We ran SevenNet-l3i5 (machine-learned potential) on Ru$_{3}$Ta$_{2}$Ca in P4/mmm and found that its average volume per atom is 17.4 Å^3/atom. When Rb$_{2}$PBr$_{5}$ in I4mm is calculated with PET-OMat-S (machine-learned potential), the average volume per atom is 38.2 Å^3/atom. When ordered Mg$_{0.4}$Cd$_{0.6}$Se$_{0.6}$Te$_{0.4}$ in R3m is calculated with r²SCAN+rVV10, the average volume per atom is 30.0 Å^3/atom. When CdZn$_{2}$O$_{3}$ in Cmc2$_{1}$ is calculated with r²SCAN, the average volume per atom is 13.1 Å^3/atom.